Calculated properties

With Boltzmann equation in r²SCAN+U, we obtain for trirutile VTa2O6 (temperature: 300) an average phonon linewidth-to-frequency ratio at 300 K from the Boltzmann transport equation with r2SCAN+U of 2.00 % and a relative contribution of phonon coherences to the lattice thermal conductivity at 300 K (BTE, r2SCAN+U) of 5.00 %.
Calculations on rhombohedral NiMgO2 [R-3m, rhombohedral] (temperature: 300, grain: 20) with Boltzmann equation in r²SCAN+U yield an average phonon linewidth-to-frequency ratio at 300 K from the Boltzmann transport equation with r2SCAN+U of 1.08 % and a relative contribution of phonon coherences to the lattice thermal conductivity at 300 K (BTE, r2SCAN+U) of 1.04 %.